Computed values

r²SCAN predicts that La₃NiAu₃ (space group Imm2) has an unscreened Drude plasma energy of 3.52 eV, a smallest principal value of unscreened ħω_p of 2.92 eV, a position of the lowest plasmon resonance of 11.47 eV, a Q_LSP (−ε′/ε″) at 633 nm of 0.37, a solar absorptance of an opaque sample of 39 % and a daylight transmission at 10 nm thickness of 32 %.